Computed values

BaSrSnTiO6 (Pmm2); rigid-ion Morse (force field) (remark: doubtful); incompressibility 160 GPa
HfTi4N5 (R-3m); GFN1-xTB (tight binding); incompressibility 224 GPa
Al5CuMoW (P4/mmm); PET-MAD-S 1.6 (machine-learned potential); incompressibility 152 GPa
Ag3NaI4 (P-43m); PET-OMat-S (machine-learned potential); incompressibility 21 GPa
NbTiSi4 (F222); DFT (PBEsol); incompressibility 169 GPa
ordered Cs0.75Rb0.25Au (Im-3m); PET-MAD-S 1.6 (machine-learned potential); incompressibility 12 GPa
SiV2MoO10 (P-4); PET-MAD-S 1.6+D3(BJ) (machine-learned potential); incompressibility 42 GPa
ordered Zn0.75Cd0.25Se (P-43m); DFT (PBEsol); incompressibility 69 GPa